Calculated properties

With ωB97M-V//ωB97X-D3(BJ), we obtain for the gas-phase dissociation tBuNHNH2⁺ → (CH3)3CNNH2 + H⁺ (parent molecule: tert-butylhydrazine) (remark: not checked against measurements) a dissociation energy at 0 K of 9.62 eV.
Calculations on a junction of two fcc Ir(111) electrodes with 3.5 C atoms per nm² between them (bottom layer named first, in-plane close-packed rows parallel, upper lead aligned with lower lead) with PBEsol (remark: the same calculation in r2SCAN missed its lab check; an idealized interface) yield a work of separation (at the weakest cut) of 4.87 J/m².